Simulation summary

Q: What does HISS give for interstitial hydrogen in amorphous indium tungsten oxide (In:W = 5:1) (remark: a learned potential made the glass; not checked against measurements; single trapped electrons weren't searched, and may be lower in hybrids)?
A: The σ[ε(+1/-1)], site-to-site is 0.23 eV, the σ[ε(+1/-1)] over sites, any downhill hops included for each charge state is 0.23 eV and the standard deviation over sites of the (+1/-1) transition level (only hydride configurations counted for charge -1) is 0.23 eV.

Task: estimate the HISS result for Cl on O's site in amorphous In-Zn oxide (In:Zn = 5:1) (remark: a learned potential made the glass; not checked against measurements; some sites trap no further electrons; some of its traps are shallow in r2SCAN, and may ionise in a larger cell).
Answer: σ[ε(+1/-1)], site-to-site 0.46 eV